Formula & System & Method & Remark & Base-10 logarithm of the reaction probability per incident gas molecule at 300 °C, if not blocked by the layer \\
\hline
reaction MoH2Cp2* → MoH2(cyclo[CCHCHCHCH])(Cp)* + H* on Mo(110) precovered with 11.4 H per nm² & surface cell area 1.75 nm² & harmonic transition-state theory on r2SCAN+rVV10//rev-vdW-DF2 & the same calculation in rev-vdW-DF2 missed its lab check on clean surfaces' barriers; the barrier may be far too high, as the path may not begin at the reactant's lowest pose; may be too fast, as any rise to the separated fragments isn't counted & 0.0 \\
H abstraction from CH$_3$OH* to give CH$_3$O* and H* on Ru(0001) bearing 1.3 PhEt per nm² & 1.59 nm² cell, PhEt: ethylbenzene & harmonic transition-state theory on r2SCAN+rVV10//rev-vdW-DF2 & the same calculation in rev-vdW-DF2 missed its lab check on clean surfaces' barriers; any barrier to entering the layer is left out & -0.7 \\